{"compound": "Si(100)-2×1 fully terminated by H–Si–Si–H dimers", "system": "reaction Si-H* + InCl3 → Si-InCl2* + HCl (ligand exchange on a hydrogen-ended surface), cell area 1.18 nm²", "method": "r2SCAN+rVV10", "remark": "other bonds change too", "final length of the In-Si bond formed in the reaction [Å]": 2.54}